- α-cristobalite SiO2(101) with a single-silanol density of 4.9 nm⁻², band of the symmetric C-H stretch of CH3 bonded to O (one mode per cell) at the reacting site after the step O-H* + Hf(MeCp)2Me(OMe) → O-Hf(MeCp)Me(OMe)* + MeCpH, supercell cross-section 1.6 nm²: rev-vdW-DF2 (remark: not checked against measurements; the product may have lower forms) infrared intensity (per cell, field normal to the surface) 3.8 km/mol
- β-Si3N4(0001) with 6.0 NH2 and 6.0 NH per nm², band of the symmetric stretch of H bonded to two B (one mode per cell) at the reacting site after the step N-H* + B2H6 → N-B2H5* + H2, 1.5 nm² cell: r²SCAN+rVV10 (remark: not checked against measurements; the product may have lower forms) infrared intensity (per cell, field normal to the surface) 9.0 km/mol